Calculated properties

compound  space group  theory  volume per atom [Å3/atom]
AuPtPd  P4mm  GGA-PBE  16